DFT results

rutile GeO2 [P42/mnm], F on O's site next to Si on Ge's site, charge +1, atom: F with 2 Ge at 2.01 Å, 1 Si at 2.10 Å and 5 O at 2.42 to 2.58 Å, part of the defect
functional: PBEsol ΔSCF on r²SCAN geometries
remark: such values missed their lab check, which had only other elements
F 1s XPS chemical shift vs. F on the O site (q = +1): -0.14 eV

amorphous InGaZnO4 surface at a coverage of 6.9 OH per nm², adsorbed product of the step O-Si(OEt)3* + H2O → O-Si(OH)(OEt)2* + EtOH (earlier: Si(OEt)4 binds at O-H and loses OEt as EtOH), adsorption density 0.86 nm⁻²
functional: r²SCAN on r²SCAN+rVV10 geometries
remark: one small patch, and a learned potential made the glass; the surface is metastable, as it has a lower form; the product may have lower forms
vacuum-level shift upon adsorption (vs. the adsorbate-free surface): 0.42 eV

pristine AlN(10-10), ordered monolayer of the carboxylic acid C8H8O2 (R-COOH → RCOO* + H*, R = benzyl, H* on a surface anion), coverage 2.59 molecules nm⁻², 2 per surface cell
functional: r²SCAN+rVV10 on rev-vdW-DF2 geometries
remark: this kind of calculation missed its lab check; such changes were mostly too negative
change in work function after coating, taken as the vacuum-level step with band bending neglected: -1.43 eV

one Pt atom dissolved in the fluorosilicate dielectric (SiOF) with 7% F, in the 0 charge state, mean over the most stable site of each cell
functional: HSE06 on r²SCAN geometries
remark: not checked against measurements; the glass is a bond-switching model
solution energy relative to a free platinum atom: -1.33 eV

amorphous oxide with a metal composition of In:Ga:Zn = 10:1:1, O atom (bonded to 3 In and 1 Zn; 3.42 Å from the defect) at an O vacancy (charge 0; the missing O was bonded to 3 In; nearest metals In at 2.1 Å, In at 2.2 Å, In at 2.8 Å, In at 3.6 Å and In at 3.6 Å)
functional: r2SCAN
remark: not checked against measurements; a learned potential made the glass; it may ionize in a larger cell; includes a lasting rearrangement of the glass; with the core hole its sign may differ
O 1s binding energy shift without final-state effects, relative to the O average in the defect-free film: -0.40 eV
defect-induced initial-state shift in the O 1s binding energy of the same atom: -0.11 eV

V2N [P-31m], Pt on N's site, the lowest of the inequivalent sites
functional: r2SCAN
net Bader charge of platinum: -1.88 e
local magnetic moment on Pt: 0 μB
trace of the relaxation volume tensor: 15.7 Å3
shortest Pt-V interatomic distance: 2.24 Å

amorphous In-Zn mixed oxide with a molar In-to-Zn ratio of 5:1, O atom (bonded to 4 In at 2.09 to 2.26 Å), defect-free, melt-quenched sample 5
functional: LAK on r²SCAN geometries
remark: such values missed their lab check; a learned potential made the glass; the sign means little, as η is near 1
C_Q (e²qQ/h) of ¹⁷O: -1.71 MHz

Cu monomer at a close-packed step on Pt(100)
functional: r²SCAN+rVV10
remark: the program warned about an electronic state
total-energy difference, adatom at the base of the step minus adatom on the terrace: -0.137 eV

aqueous cleavage of the Si-O bond of Si(OSi(OH)3)F2-OSi(OH)3 (a cluster model of SiO2) by HF2⁻, 3 added explicit waters, c(etchant) = 1 mol/L, along the associative path
functional: r²SCAN-D4/SMD//B3LYP-D4
remark: this method missed its lab check
ΔG‡ at 25 °C (maximum rise in G from the reactants or any prior minimum): 24.8 kJ mol⁻¹
log10 of the pseudo-first-order Eyring rate constant per bond in s⁻¹ at 25 °C and 1 mol/L etchant: 8.4

AlClI adsorbate on D0₂₃-type ZrAl3(110), Al termination
functional: optB88-vdW//rev-vdW-DF2
remark: the same calculation in rev-vdW-DF2 missed its lab check
reaction energy to form it from solid aluminum and gaseous HCl, HI and H2: -3.64 eV

diamond-cubic Ge, Ga_Ge–C_Ge complex, C_3v configuration in the -1 charge state, lattice constants fixed at measured values
functional: r2SCAN
mean C–Ge distance over 3 neighbors of the defect C atom in a 64-site cell with one k-point: 2.088 Å
net μ_spin: 0 μB

dissociation of adsorbed Mo(cyclo[CCHCHCHCHCH]) into adsorbed Mo and adsorbed cyclo[CCHCHCHCHCH] on Mo(321) precovered with 7.2 C per square nanometre, supercell area of 1.11 nm²
functional: RPBE//rev-vdW-DF2
remark: the surface itself rearranges; the layer rearranges into a higher form than its reference, and a lower one may exist; the barrier may be far too high, as the path may not begin at the reactant's lowest pose
forward activation barrier from the adsorbed reactant: 1.37 eV

Zn2SnO4 (P4122) with Ti on 12.5% of the Sn sites (1.5×10²¹ cm⁻³), periodic array of neutral dopants, at the undoped r2SCAN lattice, no spin-orbit coupling
functional: TASK on r²SCAN geometries
remark: not checked against measurements
E_v(doped) − E_v(undoped) for the lowest sublevel of the split edge: -0.014 eV
spectral weight in the lowest-energy level arising from valence band edge splitting: 70 %
doping-induced shift of the second-lowest sublevel of the split valence band edge: 0.054 eV
VBM spectral weight (second split component from the bottom): 22 %

hexagonal La2O3, Vac_O–Zr_La complex, charge 0, spin 1/2, on the O site with 4 La at a mean 2.39 Å, about Cs symmetry, nucleus: O with 1 Zr at 2.06 Å and 3 La at 2.37 to 2.46 Å, 2.06 Å from the atom with the most spin, mean of 2 alike
functional: PBEsol on HSE06 geometries
remark: this charge is never the stable one
isotropic hyperfine parameter a for ¹⁷O: -0.03 MHz
¹⁷O anisotropic hfi parameter (A∥ − a)/2: -3.39 MHz
net spin within the atom's Voronoi cell: 0.049 electrons

the reaction SiCl4* → SiCl3* + Cl* on Si-terminated tetragonal WSi2(112) precovered with 4.8 CH3 per nm², 1.24 nm² cell
functional: r²SCAN+rVV10//rev-vdW-DF2
remark: the same calculation in rev-vdW-DF2 missed its lab check on clean surfaces' barriers; only an estimate, as no saddle converged
forward activation barrier from the adsorbed reactant: 1.89 eV
E_TS − E(gas-phase reactant): 1.62 eV

amorphous Al2O3 on amorphous In3GaZn2O8, O atom (bonded to 1 Zn at 1.90 Å and 2 In at 1.99 to 2.08 Å; 2.9 Å from the defect's centre; 1.5 Å into the amorphous In3GaZn2O8 from the interface) at an O vacancy with added 2 H (charge +4; 2.3 Å into the amorphous In3GaZn2O8 from the interface) in a stack
functional: PBEsol ΔSCF on HSE06 geometries
remark: atoms' shifts narrowly missed their lab check; one small model of the interface; includes a wider rearrangement of the stack; an unsure alignment; the passivant doesn't stay bonded at the defect; the defect has rebonded away from its first site
ΔE_B(O 1s) referenced to the average line position inside the a-In3GaZn2O8 layer without the defect: -0.06 eV
ΔE_init(O 1s) relative to the mean binding energy inside defect-free a-In3GaZn2O8: -0.18 eV
final-state term in ΔE_B(O 1s), taking the interior mean of the defect-free amorphous In3GaZn2O8 as zero: 0.12 eV

SiO2 on polar GaN surfaces, N atom (bonded to 1 Si at 1.70 Å and 3 Ga at 2.03 to 2.08 Å; bonded to the added Si; 1.3 Å into the GaN from the interface at the Ga face (0001) of GaN) at a Ga dangling bond (backed by three N) with Si in place of the Ga (charge +2; 1.3 Å into the GaN from the interface at the Ga face (0001) of GaN) in a stack
functional: PBEsol ΔSCF on HSE06 geometries
remark: atoms' shifts narrowly missed their lab check; one small model of the interface
ΔE_B(N 1s) relative to the same atom in the defect-free system: 1.67 eV
N 1s chemical shift due to initial-state effects, relative to the same atom in the defect-free system: 1.62 eV
final-state component of the N 1s CLS vs. the same atom in the defect-free cell: 0.05 eV

(2×1)-reconstructed Si(100) surface with each dimer atom capped by a single Cl, etch step (*Si)2(*SiCl)SiCl + Cl2(g) → (*Si)2SiCl2 + *SiCl2 (Cl2 breaking the Si-Si dimer bond; biaxially strained by -2%), cell area 1.14 nm²
functional: r²SCAN+rVV10
shorter of the two new Si-Cl bond lengths in the product: 2.11 Å
equilibrium length of the longer new Si-Cl bond in the product: 2.11 Å

aqueous oxidation of the Si-Sb bond of Si(OH)3-SbH2 (a cluster model of antimony-doped silicon) by HO2⁻, 3 extra explicit H2O, [etchant] = 1 M, multistep oxidation pathway
functional: LC-ωPBE-D3(BJ)/SMD//B3LYP-D4
remark: this method missed its lab check
ΔG‡ at 25 °C (maximum rise in G from the reactants or any prior minimum): 43.4 kJ mol⁻¹
log10 of the pseudo-first-order Eyring rate constant per bond in s⁻¹ at 25 °C and 1 mol/L etchant: 5.2

isolated Hf adatom on an h-BN monolayer
functional: transition-state theory on r²SCAN+rVV10
remark: this method missed its lab check on barriers
single-path hopping rate in the most favourable direction at 25 °C: 3.5e+09 s⁻¹
single-path hopping rate in the most favourable direction at 100 °C: 1.3e+10 s⁻¹
single-path hopping rate in the most favourable direction at 250 °C: 5.5e+10 s⁻¹

a shorted capacitor of polar (Pca21) HfO2 (001) between Mo(110) electrodes, 8 cation planes thick, bcc Mo strained to fit the film, abrupt single-domain model, polarization counted from cubic fluorite, with 1/2 O added for each outermost cation at its top interface, polarized toward the top interface, at the interface that the polarization points away from
functional: r²SCAN+rVV10
remark: not checked against measurements
areal number density of film O to electrode Mo contacts: 19.1 per nm²
shortest O(film)–Mo(electrode) distance: 2.07 Å
mean interfacial bond length between film O and electrode Mo: 2.19 Å
areal number density of film Hf to electrode Mo contacts: 28.0 per nm²
shortest Hf(film)–Mo(electrode) distance: 2.92 Å
mean interfacial bond length between film Hf and electrode Mo: 3.42 Å

elementary step CH2NCH2* + * → CH2NCH* + H* on Ni2Al3(10-11) with Al termination
functional: harmonic transition-state theory on r²SCAN+rVV10//rev-vdW-DF2
remark: the same calculation in rev-vdW-DF2 missed its lab check on barriers
decadic logarithm of the forward rate coefficient in s⁻¹ at 200 °C: 6.4
decadic logarithm of the forward rate coefficient in s⁻¹ at 300 °C: 7.6
decadic logarithm of the forward rate coefficient in s⁻¹ at 400 °C: 8.4
log10 of the reverse reaction rate per site in s⁻¹ at unit coverages and 300 °C: 7.2

Si vacancy near the SiO2/Si0.75Ge0.25(001) interface (Si0.75Ge0.25 strained to Si), 5.0 angstroms inside the Si0.75Ge0.25 from interface 1, at a site with 1 Ge and 3 Si bonds
functional: HSE06
remark: one site in one model; a nearby site is lower; a lower state of another sort isn't counted; not converged with the cell's size; this method missed its lab check
effective correlation energy U for defect charge q = 0: 0.19 eV
effective correlation energy U for defect charge q = -1: 0.49 eV

decomposition of adsorbed Zn(C2H5)2 to adsorbed Zn(C2H5) and adsorbed C2H5 on the Ni(111) surface
functional: RPBE//rev-vdW-DF2
remark: this method puts whole depositions too far uphill
ΔE_r (each adsorbed species calculated separately): -1.03 eV